First-principles data

the reaction CH3CH* → CH3C* + H* on Si-terminated HfSi(210) (axes b < c < a) was studied in harmonic transition-state theory on rev-vdW-DF2 (remark: this method missed its lab check on barriers), where its log10 of the forward rate constant in s⁻¹ at 200 °C equals 3.3, its log10 of the forward rate constant in s⁻¹ at 300 °C equals 5.1, its log10 of the forward rate constant in s⁻¹ at 400 °C equals 6.3 and its log10 kb (s⁻¹ per site, unit coverages) at 300 °C equals 7.4.
the aqueous cleavage of the Ge-Cl bond of Ge(OH)3-Cl by HF with H3O⁺ (3 further explicit waters, etchant at 1 mol/L, its parts already together, associative path) was studied in LC-ωPBE-D3(BJ)/SMD//B3LYP-D4 (remark: this method missed its lab check), where its overall free-energy barrier ΔG‡ (25 °C, largest climb from the reactants or any earlier minimum) equals 53.3 kJ/mol and its log10 of the reaction rate per bond in 1/s from the Eyring equation at 25 °C with the preassociated etchant complex at 1 M equals 3.5.
Within r2SCAN+rVV10, Hf0.5Zr0.5O2 + 6.25 at.% Ti (cation basis), orthorhombic Pbca, antipolar (epitaxially strained to the (111) plane of the polar phase at -3% biaxial strain, in its own lowest-energy orientation, single Hf15Zr15Ti2O64 SQS) (remark: not checked against measurements) is found to have a relative energy with respect to the ferroelectric Pca2_1 film of -27.8 meV per formula unit.
Within transition-state theory on optB88-vdW//r2SCAN+rVV10, HfI4 adsorbed on clean Mo(110) (at a gas pressure of 10 Pa, in a 1.12 nm² simulation cell) (remark: not checked against measurements) is found to have a common logarithm of the fraction of sites occupied by the intact molecule at equilibrium at 250 °C, disregarding reactions of 0.0.
fcc iridium bicrystal with a Σ3 [1-10] asymmetric tilt boundary joining (110) and (114) planes was studied in RPBE (remark: not checked against measurements), where its separation energy equals 4.19 J/m2.
Substitutional zirconium in c-silicon (charge-neutral defect, Zr displaced from the lattice site after relaxation) was studied in HSE06 (partly with r2SCAN force constants) + T-matrix and Boltzmann transport (remark: the same calculation in r2SCAN missed its lab check; from a small supercell, whose images affect the defect strongly), where its defect concentration giving ΔκL/κL,0 = −10% at 300 K equals 2.2e+18 per cm³ and its defect concentration giving ΔκL/κL,0 = −50% at 300 K equals 4.5e+19 per cm³.
Within LAK on r2SCAN geometries, an O atom (neighbours Zn at 1.94 Å (which has 4 O), Zn at 2.00 Å (5 O), Zn at 2.03 Å (5 O), In at 2.29 Å (6 O); 3.51 Å from the defect) at an O vacancy holding one H (charge -1; as H on metal; the missing O was bonded to 1 In, 1 Ga and 1 Zn; nearest metals Ga at 1.8 Å, Zn at 2.1 Å, In at 2.6 Å, Zn at 2.7 Å and Zn at 3.3 Å) in amorphous InGaZnO4 (remark: such values missed their lab check; a learned potential made the glass; it may ionize in a larger cell; metals trap two of the electrons, and in HSE06 such forms are almost never as stable as charge +1; includes a lasting rearrangement of the glass) is found to have an oxygen-17 quadrupolar coupling C_Q of 2.83 MHz and an asymmetry ηQ of the quadrupole coupling tensor of 0.11.
The reaction N-H* + HfCl4 → N-HfCl3* + HCl at a full inhibitor layer of CF3COOH (bound by CF3COOH + NH2* → C2O2F3* + NH3; 3.4 per nm²), less one molecule per cell, on a-Si3N4 with 4.3 NH2/nm² and 4.3 NH/nm² (at a gas pressure of 10 Pa, in a 1.16 nm² simulation cell) was studied in transition-state theory on ωB97M-V//r2SCAN+rVV10 (remark: not checked against measurements; its edge-sharing tetrahedra may be unusually reactive; one patch of a glass that a learned potential made; the slab has a lower form; with estimated vibrations), where its lg(r_net / s⁻¹) per site, competing pathways excluded, T = 150 °C equals 1.0, its lg(r_net / s⁻¹) per site, competing pathways excluded, T = 250 °C equals 0.9 and its lg(r_net / s⁻¹) per site, competing pathways excluded, T = 350 °C equals 0.6.
Sulfur on the nitrogen site in disilicon dinitride oxide (Cmc2_1, No. 36) (growth conditions chosen to minimise the dopant's formation energy, chemical potentials of -1.14 eV (S) and -2.3 eV (N) referenced to the elements) was studied in r2SCAN with HSE06 band edges (remark: not converged with the cell's size; an unsure finite-size correction; not checked against measurements), where its E_f(q = -3, EF = E_VBM) equals 19.93 eV and its E_f(q = -4, EF = E_VBM) equals 27.46 eV.
Within r2SCAN ΔSCF, an O atom (neighbours Zn at 1.84 Å (which has 4 O), Zn at 1.98 Å (4 O), Zn at 2.03 Å (4 O), In at 2.24 Å (5 O); 2.6 Å from the defect) at an O vacancy holding two H (charge 0; as two H on metals; the missing O was bonded to 2 In and 2 Zn; nearest metals Zn at 2.1 Å, Zn at 2.2 Å, In at 2.2 Å, In at 2.5 Å and Zn at 3.5 Å) in amorphous In-Ga-Zn-O (In:Ga:Zn = 1:1:2) (remark: not checked against measurements; a learned potential made the glass) is found to have an O 1s BE shift vs. mean O BE of the defect-free film of -0.39 eV.
Within rev-vdW-DF2//r2SCAN+rVV10, the etch step (*O)3Si(OH) + HCl(g) + H2O(g) → (*O)3SiCl + H2O(g) + H2O(g) (HCl replacing OH, with H2O as the proton's relay) on amorphous SiO2 with a surface OH concentration of 4.1 × 10¹⁴ cm⁻² (one Si at the site coordinated before the step to O at 1.59, 1.61, 1.64 and 1.65 Å, 1.45 nm² simulation cell) (remark: r2SCAN+rVV10 missed its lab check on barriers; a higher saddle may lie on the way; one patch of a glass that a learned potential made; one site of one small amorphous model; the saddle covers only a later part of the step; the surface is metastable, as it has a lower form) is found to have an activation barrier relative to the adsorbed state of 1.11 eV, a transition-state energy relative to the separated reactants of -0.02 eV and a largest cumulative energy rise from any state to a later one on the reaction and desorption pathway of 1.64 eV.
CH3F adsorbed on Si-terminated IrSi(011) (axes b < a < c) was studied in r2SCAN+rVV10//rev-vdW-DF2 (remark: the same calculation in rev-vdW-DF2 missed its lab check), where its E_ads (negative if bound) equals -0.45 eV and its formation energy taking CH4(g), HF(g) and H2(g) as reference states equals 0.75 eV.
zinc substituted on the Al sublattice at the symmetric (101)[010] tilt grain boundary in θ-CuAl2 (solute coverage 1.08 atoms/nm²) was studied in DFT-PBEsol (remark: not checked against measurements; a lower structure of the clean boundary exists), where its ΔE_seg, most stable site, referenced to the like site in bulk CuAl2 (negative for binding) equals -0.23 eV.
A surface Cu atom (bonded to 9 Cu, and to Ta of the adsorbate; level with the adsorbate-free surface's top heavy atom) beside intact adsorbed TaF5 on clean Cu(111) (surface concentration Γ = 1.14 nm⁻²) was studied in PBEsol ΔSCF on r2SCAN+rVV10 geometries (remark: its lab check passed, but had no case like this), where its Cu 2p3/2 XPS peak position on a Fermi-referenced binding-energy scale calibrated with one measured line equals 932.77 eV and its binding energy offset of the copper 2p3/2 photoemission peak from the substrate's own peak equals -0.04 eV.
Within BEEF-vdW on rescaled rev-vdW-DF2 geometries, the CoSi2(111) slab with one Hf atom substituted at the Co site 0.7 Å below its Si-terminated surface (remark: the same calculation in rev-vdW-DF2 missed its lab check on pure metals; the thin clean slab is slightly more stable with its upper planes slid) is found to have a Hf-for-Co substitutional energy E_subst (reference states: pure solid Hf, pure ferromagnetic solid Co) of 0.92 eV.
Within r2SCAN+rVV10 on rescaled rev-vdW-DF2 geometries, Si in place of one Ir atom 2.3 Å below the Al/Ir-terminated IrAl(110) surface (remark: the same calculation in rev-vdW-DF2 missed its lab check on pure metals; metastable, as a structure with a displaced host atom lies lower) is found to have a reaction energy ΔE for host + Si(s) → Si-substituted host + Ir(s) of 2.26 eV and a segregation energy E_seg with respect to the same type of site at a depth of 4.4 Å (negative if this site is favoured) of -1.04 eV.
An interstitial titanium atom in wurtzite gallium nitride (charge +1, spin 3/2, about C3v symmetry, nucleus: Ga with 4 N at 1.94 to 1.95 Å, 5.63 Å from the atom with the most spin, mean of 3 alike) was studied in r2SCAN on HSE06 geometries (remark: the ground state is unsure), where its ⁶⁹Ga quadrupolar coupling constant CQ equals 2.37 MHz and its integrated spin magnetization in the atom's Voronoi volume equals 0.002 electrons.
the oxidation of the Si-Si bond in the silicon cluster model SiH(OH)2-SiH3 by H2O2 in aqueous solution (extra explicit H2O: 3, etchant: 1 mol/L, reaction type: multistep oxidation) was studied in ωB97M-V/SMD//B3LYP-D4 (remark: this method missed its lab check), where its relative Gibbs energy of the pre-reactive complex (25 °C, separated reactants as zero) equals 19.0 kJ/mol, its Gibbs free energy of the first transition state (Si-O bond formation and 3 H transfers) relative to the separated reactants at 25 °C equals 75.6 kJ/mol, its relative Gibbs energy of the intermediate adduct (25 °C, separated reactants taken as zero) equals 41.5 kJ/mol, its relative free energy ΔG of transition state 2 (2 H transfers accompanying Si–O formation and rupture of Si–Si and O–O) at 25 °C with the separated reactants taken as zero equals 98.7 kJ/mol and its Gibbs energy ΔG of the post-reactive complex relative to the reactants at infinite separation (25 °C) equals -537.3 kJ/mol.
Sn on P's site in zinc-blende InP (F-43m) (charge -1, no free-carrier scattering, 1e20 defects/cm³) was studied in HSE06 (partly with r2SCAN force constants) + T-matrix and Boltzmann transport (remark: the same calculation in r2SCAN missed its lab check on dopants that give free carriers; the defect's scattering is probably a little low), where its mean phonon-defect scattering rate τ⁻¹ at 0.5 THz from the force-constant perturbation VK alone equals 0.018 ns⁻¹, its mean phonon-defect scattering rate τ⁻¹ at 1 THz from the force-constant perturbation VK alone equals 0.45 ns⁻¹, its mean phonon-defect scattering rate τ⁻¹ at 1.5 THz from the force-constant perturbation VK alone equals 7.6 ns⁻¹, its mean phonon-defect scattering rate τ⁻¹ at 2 THz from the force-constant perturbation VK alone equals 65 ns⁻¹ and its mean phonon-defect scattering rate τ⁻¹ at 3 THz from the force-constant perturbation VK alone equals 42 ns⁻¹.
Within DFT-PBEsol, Cu at the coincidence-lattice interface between Rh(111) and Si-terminated 3C-SiC(111) (A = 0.75 nm² per solute, coincidence lattice of 4:3 surface meshes, azimuthal rotation 30°, SiC strained by 0.7% and 0.7%) (remark: not checked against measurements; an idealized interface, with no sites tried inside the SiC) is found to have a ΔE_seg for the most stable segregation site, bulk Rh substitutional reference (negative = attractive) of -0.21 eV.
the Ti-terminated NaCl-type TiN(111)/fcc Al(111) heterostructure (stacking listed from the bottom, up to 3% strain, close-packed rows aligned) was studied in RPBE (remark: the same calculation in r2SCAN missed its lab check; an idealized interface), where its work of adhesion per unit area for aluminum atop TiN equals 3.65 J/m2.
the dissociation of adsorbed C2H5 into adsorbed CH3 and CH2 on the Si-terminated (112) surface of tetragonal WSi2 was studied in harmonic transition-state theory on RPBE//rev-vdW-DF2 (remark: the surface itself rearranges), where its log10 kb (s⁻¹ per site, unit coverages) at 300 °C equals -10.4.
a free-standing (111) slab of polar orthorhombic (Pca21) ZrO2 with 5 cation layers (polar axis: c, biaxial strain: -3%, adsorbates per 43 Å² cell: 1 OH⁻ (positive face) + 1 H⁺ (negative face)) was studied in r2SCAN+rVV10 (remark: not checked against measurements), where its mean bond distance from O to its 2 nearest-neighbor cations at the surface the polarization points away from equals 1.99 Å, its average partial charge (Bader) of O with cation coordination number 2 at the negative polar surface equals -1.27 e, its mean bond distance from O to its 3 nearest-neighbor cations at the surface the polarization points away from equals 2.13 Å, its average partial charge (Bader) of O with cation coordination number 3 at the negative polar surface equals -1.33 e, its mean bond distance from O to its 4 nearest-neighbor cations at the surface the polarization points away from equals 2.17 Å and its average partial charge (Bader) of O with cation coordination number 4 at the negative polar surface equals -1.34 e.
substitutional Ti_Zr defect at the (010) 180° domain wall of Pca2_1 ZrO2 (opposite tetragonal-mode signs in the two domains, no polar-layer offset (locally Pbca), q = 0, defect at nonpolar parent coordinates (0, 0, 0), 54 Å² of DW per defect, DW motion with O crossing the cation plane) was studied in r2SCAN on r2SCAN+rVV10 geometries (remark: not checked against measurements), where its energy barrier for the DW to step through the point defect, easy direction of motion equals 0.603 eV, its energy barrier for the DW to step through the point defect, hard direction of motion equals 0.615 eV, its largest overall uphill energy for the domain wall to get past the defect, easier of the two directions equals 0.750 eV, its highest overall energy barrier for domain-wall motion past the defect in the harder direction equals 0.750 eV and its domain-wall motion barrier without the defect, for the same wall area equals 0.688 eV.
Within r2SCAN+rVV10, the band of the in-plane vibration of H bonded to three Ru (the lower in wavenumber of 2 such; one mode per cell) at the reacting site before the step NMe2* + H* → HNMe2 (earlier: HNMe2 dissociates at a bond to H) on bare Ru(0001) (1.0 nm² cell) (remark: not checked against measurements) is found to have an infrared intensity I⊥ (per cell, field perpendicular to the surface plane) of 0.0 km/mol.
rock salt GaN with Sb on 4.17% of the cation sites (stress-free, one quasi-random Ga46Sb2N48 cell) was studied in DFT (r2SCAN) (remark: the same calculation in r2SCAN+rVV10 missed its lab check; an electronic state is unsure; a structure has almost no gap, so the k-mesh may be too coarse), where its ΔE vs. wurtzite (B4) equals 894.7 meV per formula unit.
the gas-phase reaction CdBr2 → CdBr + Br was studied in a collision-limit estimate on ωB97M(2)//PBE0-D3(BJ) (remark: not checked against measurements), where its log10 k∞ (s⁻¹), upper bound, 200 °C equals -20.0, its log10 k∞ (s⁻¹), upper bound, 300 °C equals -13.5 and its log10 k∞ (s⁻¹), upper bound, 400 °C equals -8.9.
the beryllium–rubidium neutral-atom pair in isolation (lowest-energy state found, with respect to the isolated atoms) was studied in scalar-relativistic Hartree-Fock (remark: not checked against measurements), where its pair interaction energy at an interatomic distance of 0.1 Å equals 10258.7 eV, its pair interaction energy at an interatomic distance of 0.125 Å equals 7099.5 eV, its pair interaction energy at an interatomic distance of 0.15 Å equals 5131.6 eV, its pair interaction energy at an interatomic distance of 0.2 Å equals 2954.5 eV, its pair interaction energy at an interatomic distance of 0.25 Å equals 1891.0 eV and its pair interaction energy at an interatomic distance of 0.3 Å equals 1308.0 eV.
Within PBEsol (partly with r2SCAN force constants) + T-matrix and Boltzmann transport, an interstitial sodium atom in ZB gallium arsenide (defects of charge +1 at 1 × 10²⁰ cm⁻³, no scattering by free electrons or holes) (remark: the same calculation in r2SCAN missed its lab check on dopants that give free carriers; the defect's scattering is probably a little low) is found to have a phonon heat conductivity at a temperature of 200 K of 41.5 W/mK, a phonon heat conductivity at a temperature of 400 K of 20.9 W/mK and a phonon heat conductivity at a temperature of 600 K of 13.7 W/mK.
A B atom (in BH3; bonded to 3 H, and to 3 W of the surface) of reacted B2H6 (split into BH3 (on W), BH2 (on W) and H (on W)) on clean W(110) (surface concentration Γ = 0.88 nm⁻²) was studied in r2SCAN ΔSCF on r2SCAN+rVV10 geometries (remark: not checked against measurements; other products may be lower), where its B 1s core-level shift (CLS) referenced to B with 4 H and one B as neighbors in the free B2H6 molecule, with the surface's pre-adsorption work function added equals -3.03 eV, its initial-state term of ΔEB(B 1s) relative to B bonded to 4 H and B in gaseous B2H6 (adsorbate-free work function φ added to the surface EB) equals 0.86 eV and its B 1s final-state shift vs. B bonded to 4 H and one B in gas-phase B2H6 after addition of the adsorbate-free substrate's work function equals -3.89 eV.
Within r2SCAN on HSE06 geometries, Ga on Hf's site in HfZrO4 (Pc) (polar orthorhombic phase, Hf and Zr in alternate (001) planes, charge +1, spin 1, about C1 symmetry, nucleus: O with 1 Ga at 1.95 Å and 2 Zr at 2.05 to 2.20 Å, 2.73 Å from the atom with the most spin) (remark: a lower, rearranged state exists) is found to have a ¹⁷O quadrupole coupling constant of -3.05 MHz and an integrated spin magnetization in the atom's Voronoi volume of 0.055 electrons.
Cl substituting for Co at the coincidence interface of B20 CoSi(001) with two sheets of graphene (a single solute atom per 0.77 nm², 4:15 in-plane cell ratio, misoriented by 15°, graphene strained 0.8%/-3%) was studied in r2SCAN+rVV10 (remark: not checked against measurements; an idealized interface, with no sites tried inside the graphene; may not be fully relaxed; the host has moments that may be an artifact; the interface was relaxed in a higher electronic state), where its EFS^seg, bulk CoSi substitutional site to CoSi fracture surface (negative if bound) equals -7.90 eV.